Computed values

compound, case, functional, remark, ¹⁷O quadrupole coupling C_Q (eQV_zz/h) [MHz]
low-density a-InGaZnO₄ model with ρ = 4.75 g·cm⁻³, "O atom (bonded to 1 In, 1 Ga and 1 Zn; 3.01 Å from the defect) at an O vacancy holding one H (charge +1; as H on metal; the missing O was bonded to 2 In and 1 Ga; nearest metals Ga at 1.9 Å, In at 2.1 Å, In at 2.5 Å, Ga at 3.3 Å and In at 3.7 Å)", HSE06 on r2SCAN geometries, such values missed their lab check; a learned potential made the glass, 6.00